Calculations on (Ca, Sn) co-doped layered hexagonal AlN with 16.7% Ca and 16.7% Sn on the cation sites, layers held flat (no applied stress, one SQS realization with cell contents Al<sub>32</sub>Ca<sub>8</sub>Sn<sub>8</sub>N<sub>48</sub>) with r²SCAN+rVV10 yield an ECN of N of 4.0 and a mean interatomic distance from N to its bonded neighbors of 2.011 angstrom.